Simulation summary

Q: What does PBEsol give for a CuCo(100) slab in C2/m (t_film = 4.0 Å)?
A: The average DOS within approximately ±0.2 eV of the Fermi level is 0.929 states/eV per atom, the spin polarization around the Fermi energy is -63.66 % and the largest local spin magnetic moment μ_spin is 1.654 μB.

Task: estimate the PBE result for Co2Ta5NbS12 in P321.
Answer: calculated bandgap energy 0.00 eV

Task: estimate the rVV10 result for a sheet of In2SeS in R3m (4 layers).
Answer: cleavage energy Ecl 0.34 J m⁻²

Q: What does PBE+D3(BJ) give for GaInNSb in P3m1?
A: The average DOS within approximately ±0.2 eV of the Fermi level is 0.207 states/eV per atom.

Q: What does LDA give for a sheet of GeC in P63/mmc (4 layers)?
A: The VBM depth below vacuum is 5.22 eV.

Task: estimate the HSE06@PBE result for a Pt3Mg2O8(0001) slab in R-3m (t_film = 4.8 Å).
Answer: calculated bandgap energy 3.41 eV

Task: estimate the PBEsol result for S substituting for Cl in Cs2ClBr in P4/mmm (1 in 8).
Answer: cell parameter a 5.883 angstrom, c lattice constant 4.191 angstrom, average distance from the dopant site to its 8 nearest neighbors 3.633 angstrom and atomic volume change ΔΩ/Ω0 0.292 %

Q: What does PBE give for a Cd2BeSSe2(010) slab in Imm2 (t_film = 18.4 Å)?
A: The specific surface energy is 0.32 J m⁻².